rev-vdW-DF2 gives SiH3CH3 adsorbed on Si-terminated Mo3Si(110) precovered with 11.1 C per nm² (1.35 nm² cell) (remark: the surface itself rearranges; the layer rearranges into a lower form than its reference; an adsorbed state may be short-lived; it may split as it lands; the layer has a lower arrangement that the search missed; may include a further rebuilding of the surface) a length of the C–H bond in the adsorbed state of 1.10 Å, a length of the C–Si bond in the adsorbed state of 1.87 Å and a max. Si-H bond length (adsorbate) of 1.53 Å.
rev-vdW-DF2 predicts that CH4 adsorbed on Al-terminated D023-ZrAl3(110) has a length of the C–H bond in the adsorbed state of 1.10 Å.